TiMoN2 (P-6m2), neutral Mo vacancy, 36-atom cell by GGA-PBE -> mean outward relaxation of the nearest neighbours around the defect 0.132 Å, displacement d_max of the most displaced host atom 0.252 Å